Calculated properties

triclinic Ni12AlAgCu2 (space group No. 2), +3% biaxial strain in the (010) plane by HSE06 → net moment 0.6 μB/atom
hexagonal Li2Ba2AsBi (space group No. 187), on the lattice of Li2Ba2SbBi by mBJ → calculated band gap 1.2 eV